Calculated properties

crystal	space group	system	functional	remark	result
Cd4 Sr1	I4/mmm	on the lattice of SrIn4	TASK	-	density of states within about 0.2 eV of the Fermi energy 0.513 states/eV per atom
LaScCN2O2	P3m1	-	WC	-	formation energy per atom -2.06 eV atom⁻¹
Ge2 Sb1 Sc1 Se5	P3m1	-	TASK	-	density of states within about 0.2 eV of the Fermi energy 0.126 states/eV per atom
Ba1 Ge1 P1 Ru2	I4mm	-	PET-OMat-S (machine-learned potential)	-	K<sub>0</sub> 65 GPa
Ta2Nb2Pt	Cm	-	optB86b-vdW	-	density of states within about 0.2 eV of the Fermi energy 0.813 states/eV per atom
SrNiSeO6	P312	at 4 GPa	SG4	-	calculated direct band gap 1.180 eV
Au2CdPbS2Se2	Fmm2	on the lattice of Ag2CdPbS2Se2	r2SCAN	without LO-TO splitting	maximum zone-center phonon frequency (no LO-TO splitting) 302 1/cm
La3 Sb4 Y1	Cmmm	-	PBEsol	-	Debye characteristic temperature from elastic data 232.4 K